Within r²SCAN, PdSi on amorphous Al2O3 (remark: a learned potential made the glass) is found to have a metal work function after separation from the dielectric of 4.784 eV and a rigid work of separation of 1.208 J/m^2.
Within r²SCAN, crystalline Lu on a-ZrO2 (remark: a learned potential made the glass) is found to have a metal work function after separation from the dielectric of 3.173 eV and a rigid work of separation of 5.795 J/m^2.
Within r²SCAN, largely disordered HfPt on a-HfSiO4, interfacial oxygen 2 nm⁻² (remark: a learned potential made the glass) is found to have a metal work function after separation from the dielectric of 3.733 eV and a rigid work of separation of 2.797 J/m^2.
Within r²SCAN, Fe3Hf on a-HfO2 (remark: a learned potential made the glass) is found to have a metal work function after separation from the dielectric of 3.655 eV and a rigid work of separation of 3.400 J/m^2.